Simulation summary

Calculations on an O atom (bonded to 3 In; 3.14 Å from the defect) at an O vacancy with one H 3.4 Å away (charge -1; as H on metal; the missing O was bonded to 3 In and 1 Zn; the metals nearest to the vacant site are Ga at 1.6 Å, In at 1.7 Å, In at 2.4 Å, Zn at 3.0 Å and In at 3.6 Å) in amorphous indium gallium zinc oxide with an atomic ratio of In:Ga:Zn = 2:1:1 with r²SCAN (remark: not checked against measurements; a learned potential made the glass; metals trap two of the electrons, and in HSE06 such forms are almost never as stable as charge +1; without the cell's charged background, about 0.2 eV higher per unit of positive charge; with the core hole its sign may differ) yield an initial-state contribution to the O 1s binding energy shift from the average over O atoms in the defect-free film of -0.41 eV and an initial-state oxygen 1s core-electron binding energy minus that of the same atom without the defect of -0.08 eV.
Calculations on aqueous-phase scission by H₃PO₄ of the In–O linkage in the [In(OH)₃–OSi(OH)₃]⁻ cluster representing a silicate of indium (microsolvated by 3 extra waters, 1 mol/L etchant, metal binds the entering ligand first) with ωB97M-V/SMD//B3LYP-D4 (remark: this method missed its lab check; includes the metal's uptake of water; the metal may hold too few waters; forms with a further bridge, which can be much lower, were left out) yield an electronic energy of the first transition state relative to the separated reactants (In-O forms and In-O breaks) of -127.3 kJ/mol, an electronic energy of TS2 (H transfer) relative to the separated reactants of -145.2 kJ mol⁻¹ and a ΔE_elec of the product complex vs. separated reactants of -154.9 kJ mol⁻¹.
Calculations on the reaction CH3* + H* → CH4(g) (recombinative desorption) at facing atoms of two dimer rows (Ge-CH3 and Ge-H) on otherwise clean Ge(001)-(2×1) surface (2.56 nm² slab cell) with HSE06-D3(BJ)//r2SCAN+rVV10 (remark: r2SCAN+rVV10 missed its lab check on barriers) yield an Ea of 2.07 eV and a reverse barrier height with respect to the products in their adsorbed state of 1.85 eV.
With HSE06 at r2SCAN's lattice, we obtain for Al on Zr's site next to N on O's site in HfZrO4 in Pc (polar orthorhombic phase, Hf and Zr in alternate (001) planes, charge +3, at a 3-fold site of O, C1 symmetry, local vibrational mode: the highest of 2) (remark: its lab check passed, but had no case like this) a harmonic vibrational wavenumber of 1237 cm^-1.
Calculations on Re_4 cluster on α-cristobalite SiO₂(101) functionalized with F at 4.9 per nm² (lowest-energy structure found, unreacted with the surface) with r2SCAN+rVV10 (remark: this method missed its lab check; rests on an intact structure that is metastable against reacting with the surface) yield an Eb = [n E_adatom/slab − E_cluster/slab − (n − 1) E_slab]/n of 3.04 eV, an energy to remove one atom from the cluster as an isolated adatom of 5.17 eV, a formation energy per atom with respect to bulk metal of 4.74 eV, an average binding energy per atom of the supported cluster, free-atom reference (positive = bound) of 3.22 eV and a reaction energy for dissociation into adsorbed fragments of 2 and 2 atoms of 5.48 eV.
With r2SCAN on r2SCAN+rVV10 geometries, we obtain for a C atom (in CH3; bonded to 3 H, and to 3 Cu of the surface; one of 2 alike) of the adsorbed product of the step AlMe2* → AlMe* + Me* (earlier: AlMe3 monomer dissociates at its bond to Me) on bare Cu(111) (coverage 1.14 per nm²) (remark: the product may have lower forms) a ground-state Bader charge of C of -0.38 e, a final-state partial charge on C from Bader analysis, including the charge of the core hole of -1.20 e and a number of electrons gained by the adsorbate on core-hole formation from Bader analysis, which overestimates the charge transfer of 0.67.
With HSE06 ΔSCF on r2SCAN geometries, we obtain for an O atom (neighbours Zn at 1.89 Å (which has 4 O), Zn at 1.95 Å (4 O), Zn at 1.97 Å (4 O), Zn at 2.07 Å (4 O); 3.86 Å from the defect) at an O vacancy (charge 0; the missing O was bonded to 2 In and 2 Zn; nearest metals In at 1.5 Å, Zn at 2.0 Å, In at 2.5 Å, Zn at 2.5 Å and Zn at 3.3 Å) in amorphous ternary oxide containing indium and zinc in a mole ratio of 1 to 5 (remark: not checked against measurements; a learned potential made the glass; includes a lasting rearrangement of the glass) a ΔBE(O 1s) relative to the O mean in the defect-free film of -0.09 eV.
With r2SCAN ΔSCF on HSE06 geometries, we obtain for a Si atom (bonded to 3 O at 1.56 Å; 2.1 Å from the defect's centre; 3.9 Å into the amorphous SiO2 from the interface at the Ga face (0001) of GaN) at an O vacancy (charge +2; 2.5 Å into the amorphous SiO2 from the interface at the Ga face (0001) of GaN) in a stack of SiO₂/GaN structure with polar interfaces (remark: atoms' shifts narrowly missed their lab check; one small model of the interface; a bond of the stack has broken; this charge may be bound only by the small cell; the frozen core made Si's shifts 12% too large in test molecules) a Si 2p core-level shift (CLS) referenced to the same atom in the defect-free cell of 2.51 eV.
With r2SCAN+rVV10, we obtain for a W atom (bonded to O and 4 Cl, and to Si and Co of the surface) of intact adsorbed WOCl4 on pristine CoSi₂(111) terminated by a complete Si–Co–Si triple layer (areal coverage of 0.91 per square nanometer) (remark: partly dissociated, with a bond stretched by over 18%; at best metastable, as a reacted form is lower) a bond length d(W-O) of 1.82 Å, a smallest bonded W–Cl distance of 2.30 Å, a maximum W–Cl bond length of 2.85 Å, a W(adsorbate)-Si(surface) bond distance of 2.52 Å, a W(adsorbate)-Co(surface) bond distance of 2.72 Å and a vertical position with respect to the top non-H surface atom prior to adsorption of 1.9 Å.
Calculations on platinum interstitial at the extrinsic Frank partial in Si in Fd3̄m, No. 227 (Burgers vector 1/3⟨111⟩, line along ⟨110⟩, fault plane (111), core structure: 5/7 ring, with every atom fourfold, one defect per 15.4 Å of line) with r²SCAN yield a nearest-neighbor distance of Pt in bulk, q = 0 of 2.40 Å, a Lowdin charge of Pt, bulk defect in charge state 0 of 0.32 e and a bulk defect relaxation volume (q = 0) of 14.0 Å^3.
With r²SCAN, we obtain for a metal with a share of the trapped electrons at an O vacancy holding one H (charge -1; with two electrons trapped on metals) in amorphous In-Ga-Zn oxide (In:Ga:Zn = 3:1:1) (remark: such values missed their lab check, which had only other elements; a learned potential made the glass; most sites may ionize in a larger cell; some sites include a lasting rearrangement of the glass; most sites are probably less stable than at charge +1) an average magnitude of C_Q = e²qQ/h for ¹¹⁵In over 33 sites where the species is In of 269 MHz, a magnitude of the ¹¹⁵In NQCC C_Q, lowest of 33 In-occupied sites of 64 MHz, an upper end of the range of ¹¹⁵In C_Q magnitudes at 33 indium sites of 505 MHz, a 1σ scatter of absolute ¹¹⁵In C_Q values over 33 sites occupied by In of 87 MHz, a site-averaged magnitude of C_Q for ¹¹⁵In coordinated to 3 O (7 sites) of 284 MHz and a site-averaged magnitude of C_Q for ¹¹⁵In coordinated to 4 O (21 sites) of 273 MHz.
With r2SCAN on r2SCAN+rVV10 geometries, we obtain for an In atom (in CH4InO; bonded to O and C, and to 2 O of the surface) of the adsorbed product of the step O-InMe2* + H2O → O-InMe(OH)* + CH4 (earlier: InMe3 binds at O-H and loses Me as CH4) on hydroxylated rutile SnO2(110), with 4.7 terminal OH and 4.7 bridging OH per nm² (coverage 0.78 per nm²) (remark: the product may have lower forms) a ground-state Bader charge of In of 1.63 e, a final-state partial charge on In from Bader analysis, including the charge of the core hole of 2.06 e and a number of electrons gained by the adsorbate on core-hole formation from Bader analysis, which overestimates the charge transfer of 0.27.
Calculations on Al on Ge's site next to a vacancy of O in α-quartz GeO2 in P3121 (charge 0, spin 1/2, about C1 symmetry, nucleus: Ge with 4 O at 1.73 to 1.75 Å, 3.17 Å from the atom with the most spin) with r2SCAN on HSE06 geometries yield a ⁷³Ge quadrupolar coupling constant of 9.33 MHz and a N↑ − N↓ in the atom's Voronoi cell of 0.013 electrons.
With r²SCAN, we obtain for an As(Si)-Mg(Si) pair in 4H-CSi in P6₃mc, No. 186 (4H structure, charge state -1, at the silicon site coordinated by 4 carbon atoms at 1.88 to 1.89 Å) (remark: such values missed their lab check) an initial-state C 1s core-level binding energy shift relative to the pristine crystal for an atom 1.2 Å from the defect center of -0.72 eV, an initial-state C 1s core-level binding-energy shift relative to the perfect crystal, averaged over 2 atoms 2.5 Å from the defect center of 0.48 eV, an initial-state C 1s BE shift vs. pristine bulk (one atom at 2.6 Å from the defect center, lower-valued of 2 distinct environments there) of -1.65 eV, a C 1s BE shift vs. defect-free bulk in the initial-state approximation (single atom 2.6 Å from the defect centre, higher-valued of 2 environments at this distance) of -1.55 eV, an initial-state Si 2p core-level binding-energy shift relative to the perfect crystal, averaged over 2 atoms 2.7 Å from the defect center of -0.48 eV and an initial-state C 1s core-level binding energy shift relative to the pristine crystal for an atom 3.3 Å from the defect center of 0.40 eV.
With DD-RSH-CAM, we obtain for Au on As's site in monoclinic As2Se3 in P21/c (on the 4e site with 3 Se neighbours at a mean 2.43 Å) (remark: a lower state may be missing) an emission FWHM at 300 K for electron capture in charge state 0 of 0.27 eV.
With r²SCAN, we obtain for a Zn atom (bonded to 4 O; 3.35 Å from the defect) at interstitial H (charge -1; as a hydroxyl; nearest metals Ga at 2.5 Å, Ga at 2.6 Å, Zn at 2.6 Å, Zn at 2.9 Å and Zn at 3.4 Å) in amorphous ternary oxide containing gallium and zinc in a mole ratio of 1 to 1 (remark: such values missed their lab check; a learned potential made the glass; metals trap two of the electrons; includes a lasting rearrangement of the glass) a ⁶⁷Zn quadrupole coupling C_Q (eQV_zz/h) of -10.1 MHz and an asymmetry parameter η of the electric field gradient tensor of 0.28.